DFT results

| formula | system | functional | remark | result |
|---|---|---|---|---|
| reaction HCOOH* → HCO* + OH* on Ru(0001) precovered with 1.3 PhEt per nm² | 1.59 nm² cell, PhEt: ethylbenzene | harmonic transition-state theory on r2SCAN+rVV10//rev-vdW-DF2 | the same calculation in rev-vdW-DF2 missed its lab check on clean surfaces' barriers; an adsorbed state may be short-lived | log₁₀(k_−1/s⁻¹), reverse step, per site with θ = 1 for each reacting adsorbate, T = 300 °C 4.0 |
| SiO* → O* + Si* on Ni-terminated δ-Ni2Si(100) (b < a < c setting) | - | harmonic transition-state theory on RPBE//rev-vdW-DF2 | the surface itself rearranges | log₁₀(k_−1/s⁻¹), reverse step, per site with θ = 1 for each reacting adsorbate, T = 300 °C 7.2 |
| the reaction RhH(PF3)3* → Rh(PF3)3* + H* on Rh(111) | - | harmonic transition-state theory on RPBE//rev-vdW-DF2 | a bond is so stretched that an adsorbate may be little more than its pieces | log₁₀(k_−1/s⁻¹), reverse step, per site with θ = 1 for each reacting adsorbate, T = 300 °C 11.7 |
| reaction Co(EtCp)2* + O* → Co(cyclo[C(CHCH3)CHCHCHCH])(EtCp)* + OH* on Co(0001) | - | harmonic transition-state theory on r2SCAN+rVV10//rev-vdW-DF2 | the same calculation in rev-vdW-DF2 missed its lab check on barriers; its magnetic state may differ from rev-vdW-DF2's; no saddle, and the path may rise further | log₁₀(k_−1/s⁻¹), reverse step, per site with θ = 1 for each reacting adsorbate, T = 300 °C -2.4 |
| dissociation of adsorbed C2H6 into 2 adsorbed CH3 on the Al/Co-terminated CoAl(110) surface | - | harmonic transition-state theory on RPBE//rev-vdW-DF2 | only an estimate, as no saddle converged | log₁₀(k_−1/s⁻¹), reverse step, per site with θ = 1 for each reacting adsorbate, T = 300 °C -8.1; log10 of the probability of reaction per surface impingement from the gas at 300 °C -27.5 |
| dissociation of adsorbed CHOH into HCO* and H* on Si-terminated t-MoSi2(112) (tetragonal) | - | harmonic transition-state theory on r2SCAN+rVV10//rev-vdW-DF2 | the same calculation in rev-vdW-DF2 missed its lab check on barriers | log₁₀(k_−1/s⁻¹), reverse step, per site with θ = 1 for each reacting adsorbate, T = 300 °C 0.6 |
| the reaction MoO(OH)I2* → MoOI2* + OH* on Mo(111) | - | harmonic transition-state theory on optB88-vdW//rev-vdW-DF2 | the same calculation in rev-vdW-DF2 missed its lab check on barriers; a bond is so stretched that an adsorbate may be little more than its pieces; the barrier may be far too high, as the path may not begin at the reactant's lowest pose; only an estimate, as no saddle converged | log₁₀(k_−1/s⁻¹), reverse step, per site with θ = 1 for each reacting adsorbate, T = 300 °C 5.0 |
| CoH(PF3)4(a) → CoH(PF3)3(a) + PF3(a), CoSi(100), Co/Si termination | - | harmonic transition-state theory on RPBE//rev-vdW-DF2 | only an estimate, as no saddle converged | log₁₀(k_−1/s⁻¹), reverse step, per site with θ = 1 for each reacting adsorbate, T = 300 °C -14.9; log10 of the probability of reaction per surface impingement from the gas at 300 °C -20.5 |
| reaction Ni(EtCp)2* → Ni(cyclo[C(CHCH3)CHCHCHCH])(EtCp)* + H* on Ni(111) | - | harmonic transition-state theory on RPBE//rev-vdW-DF2 | - | log₁₀(k_−1/s⁻¹), reverse step, per site with θ = 1 for each reacting adsorbate, T = 300 °C 6.3; log10 of the probability of reaction per surface impingement from the gas at 300 °C -13.1 |
| Cl abstraction from SiCl3N(C(CH3)(NCH3))(CH3)* by the Si-terminated NiSi2(111) surface to give SiCl2N(C(CH3)(NCH3))(CH3)* and Cl* | - | harmonic transition-state theory on rev-vdW-DF2 | this method missed its lab check on barriers; the saddle is mainly another motion than the bond's breaking | log₁₀(k_−1/s⁻¹), reverse step, per site with θ = 1 for each reacting adsorbate, T = 300 °C -0.6; log10 of the probability of reaction per surface impingement from the gas at 300 °C -4.8 |
| RhH(PF3)4* → RhH(PF3)3* + PF3* reaction on silicon-terminated MnP-type RhSi(011) (axes b < a < c) | - | harmonic transition-state theory on RPBE//rev-vdW-DF2 | - | log₁₀(k_−1/s⁻¹), reverse step, per site with θ = 1 for each reacting adsorbate, T = 300 °C -9.9; log10 of the probability of reaction per surface impingement from the gas at 300 °C -17.8 |
| AlH3I(a) → AlH2I(a) + H(a) on Al3Sc(111)-Al/Sc | - | harmonic transition-state theory on r2SCAN+rVV10//rev-vdW-DF2 | the same calculation in rev-vdW-DF2 missed its lab check on barriers; the saddle has no imaginary mode on a rigid slab | log₁₀(k_−1/s⁻¹), reverse step, per site with θ = 1 for each reacting adsorbate, T = 300 °C 6.4 |
| reaction Al(C2H5)(Cp)* → Al(Cp)* + C2H5* on Al-terminated θ-CuAl2(001) | - | harmonic transition-state theory on RPBE//rev-vdW-DF2 | the path may not begin at the reactant's pose | log₁₀(k_−1/s⁻¹), reverse step, per site with θ = 1 for each reacting adsorbate, T = 300 °C 1.7 |
| SiH3SiH2_ads → SiH3_ads + SiH2_ads on ScSi(010) (Sc/Si-term., c < a < b) | - | harmonic transition-state theory on r2SCAN+rVV10//rev-vdW-DF2 | the same calculation in rev-vdW-DF2 missed its lab check on barriers; the program warned about an electronic state | log₁₀(k_−1/s⁻¹), reverse step, per site with θ = 1 for each reacting adsorbate, T = 300 °C 5.3 |
| AlHCl2(a) → AlCl2(a) + H(a) on IrAl(110)-Al/Ir | - | harmonic transition-state theory on rev-vdW-DF2 | this method missed its lab check on barriers | log₁₀(k_−1/s⁻¹), reverse step, per site with θ = 1 for each reacting adsorbate, T = 300 °C 11.6; log10 of the probability of reaction per surface impingement from the gas at 300 °C 0.0 |
| reaction NO* → N* + O* on Si-terminated ZrSi2(021) (axes c < a < b) | - | harmonic transition-state theory on RPBE//rev-vdW-DF2 | no saddle was found on the path | log₁₀(k_−1/s⁻¹), reverse step, per site with θ = 1 for each reacting adsorbate, T = 300 °C -16.5 |
| Ti(CH3C(CH2)CH3)F3(ad) → TiF3(ad) + CH3C(CH2)CH3(ad) (γ-TiAl(110) slab, Al termination) | - | harmonic transition-state theory on RPBE//rev-vdW-DF2 | may include the slab's own magnetism | log₁₀(k_−1/s⁻¹), reverse step, per site with θ = 1 for each reacting adsorbate, T = 300 °C 3.0 |
| SiCl3CH3* fragmentation step giving CH3* + SiCl3* on an W(110) slab | - | harmonic transition-state theory on RPBE//rev-vdW-DF2 | the path may rise further; only an estimate, as no saddle converged; further bonds break past the saddle | log₁₀(k_−1/s⁻¹), reverse step, per site with θ = 1 for each reacting adsorbate, T = 300 °C -0.2; log10 of the probability of reaction per surface impingement from the gas at 300 °C -9.1 |
| Mo(CO)5(ads) → Mo(CO)4(ads) + CO(ads) on Mo3Si(110) with Si termination | - | harmonic transition-state theory on r2SCAN+rVV10//rev-vdW-DF2 | the same calculation in rev-vdW-DF2 missed its lab check on barriers; the saddle is mainly another motion than the bond's breaking | log₁₀(k_−1/s⁻¹), reverse step, per site with θ = 1 for each reacting adsorbate, T = 300 °C 1.8 |
| the reaction SiBrCl* → SiBr* + Cl* on Si/Ti-terminated C54-TiSi2(131) (axes a < b < c) | - | harmonic transition-state theory on optB88-vdW//rev-vdW-DF2 | the same calculation in rev-vdW-DF2 missed its lab check on barriers; a lower minimum than the products' lies just after the saddle | log₁₀(k_−1/s⁻¹), reverse step, per site with θ = 1 for each reacting adsorbate, T = 300 °C 12.5 |
| reaction Hf(N(CH3)2)2(NH2)* + H* → Hf(N(CH3)2)(NH2)* + HN(CH3)2* on Hf/N-terminated HfN(100) | - | harmonic transition-state theory on RPBE//rev-vdW-DF2 | the program warned about an electronic state; only an estimate, as no saddle converged | log₁₀(k_−1/s⁻¹), reverse step, per site with θ = 1 for each reacting adsorbate, T = 300 °C 9.0 |
| dissociation of adsorbed SiClOH into adsorbed OH and SiCl on the Si-terminated (112) surface of tetragonal WSi2 | - | harmonic transition-state theory on r2SCAN+rVV10//rev-vdW-DF2 | the same calculation in rev-vdW-DF2 missed its lab check on barriers; a lower minimum than the products' lies just after the saddle | log₁₀(k_−1/s⁻¹), reverse step, per site with θ = 1 for each reacting adsorbate, T = 300 °C 6.6 |
| the reaction RuCp2* → Ru(Cp)* + (Cp)* on Ru/Si-terminated CsCl-type RuSi(110) | - | harmonic transition-state theory on RPBE//rev-vdW-DF2 | the saddle is mainly another motion than the bond's breaking | log₁₀(k_−1/s⁻¹), reverse step, per site with θ = 1 for each reacting adsorbate, T = 300 °C -9.0; log10 of the probability of reaction per surface impingement from the gas at 300 °C -29.6 |
| Al(iPr-amd)Cl2* dissociation on Al/Ni-terminated NiAl(110) (forming AlCl2* + iPr-amd*) | iPr-amd: N,N'-diisopropylacetamidinate | harmonic transition-state theory on RPBE//rev-vdW-DF2 | - | log₁₀(k_−1/s⁻¹), reverse step, per site with θ = 1 for each reacting adsorbate, T = 300 °C 7.6; log10 of the probability of reaction per surface impingement from the gas at 300 °C -20.3 |
| the reaction Si3H8* → SiH3SiHSiH3* + H* on Si-terminated TaSi2(10-12) | - | harmonic transition-state theory on optB88-vdW//rev-vdW-DF2 | the same calculation in rev-vdW-DF2 missed its lab check on barriers; an adsorbate has partly split; the barrier may be too low, as DFT didn't follow the whole path; it probably has a faster way to split | log₁₀(k_−1/s⁻¹), reverse step, per site with θ = 1 for each reacting adsorbate, T = 300 °C 5.1 |
| the reaction Ti(C2H4)CpCl2* → TiCpCl2* + C2H4* on Al-terminated Al3Ti(110) | - | harmonic transition-state theory on r2SCAN+rVV10//rev-vdW-DF2 | the same calculation in rev-vdW-DF2 missed its lab check on barriers; may include the slab's own magnetism | log₁₀(k_−1/s⁻¹), reverse step, per site with θ = 1 for each reacting adsorbate, T = 300 °C 3.6 |
| the reaction CH3N* → CH3* + N* on Si-terminated CoSi2(111) | - | harmonic transition-state theory on rev-vdW-DF2 | this method missed its lab check on barriers; the surface itself rearranges; a lower minimum than the products' lies just after the saddle | log₁₀(k_−1/s⁻¹), reverse step, per site with θ = 1 for each reacting adsorbate, T = 300 °C -4.3 |
| SiFI(ads) → SiI(ads) + F(ads) on Si-terminated NbSi2(10-12) | - | harmonic transition-state theory on optB88-vdW//rev-vdW-DF2 | the same calculation in rev-vdW-DF2 missed its lab check on barriers; a pose with a barely broken bond is lower; the surface itself rearranges | log₁₀(k_−1/s⁻¹), reverse step, per site with θ = 1 for each reacting adsorbate, T = 300 °C 6.3 |
| the reaction SiI3OC(CH3)(CHC(CH3)(O))* → SiI2OC(CH3)(CHC(CH3)(O))* + I* on Ni/Si-terminated NiSi(111) | - | harmonic transition-state theory on optB88-vdW//rev-vdW-DF2 | the same calculation in rev-vdW-DF2 missed its lab check on barriers; the barrier may be too low, as DFT didn't follow the whole path | log₁₀(k_−1/s⁻¹), reverse step, per site with θ = 1 for each reacting adsorbate, T = 300 °C -2.1; log10 of the probability of reaction per surface impingement from the gas at 300 °C 0.0 |
| surface step Al(C2H5)2* + RuCl4* → Al(C2H5)2Cl* + RuCl3* on the aluminum-terminated (100) face of RuAl | - | harmonic transition-state theory on RPBE//rev-vdW-DF2 | a bond is so stretched that an adsorbate may be little more than its pieces | log₁₀(k_−1/s⁻¹), reverse step, per site with θ = 1 for each reacting adsorbate, T = 300 °C 1.5 |
| SiCl2(a) → SiCl(a) + Cl(a) on Ti5Si3(0001)-Si/Ti | - | harmonic transition-state theory on RPBE//rev-vdW-DF2 | its magnetic state may differ from rev-vdW-DF2's; the program warned about an electronic state; the barrier may be too low, as DFT didn't follow the whole path; the saddle is mainly another motion than the bond's breaking | log₁₀(k_−1/s⁻¹), reverse step, per site with θ = 1 for each reacting adsorbate, T = 300 °C 3.0; log10 of the probability of reaction per surface impingement from the gas at 300 °C 0.0 |
| the reaction CH3* → CH2* + H* on Ir(111) precovered with 7.8 CH3 per nm² | 1.03 nm² cell | harmonic transition-state theory on r2SCAN+rVV10//rev-vdW-DF2 | the same calculation in rev-vdW-DF2 missed its lab check on clean surfaces' barriers; the layer rearranges into a higher form than its reference, and a lower one may exist; an adsorbed state may be short-lived | log₁₀(k_−1/s⁻¹), reverse step, per site with θ = 1 for each reacting adsorbate, T = 300 °C 10.1 |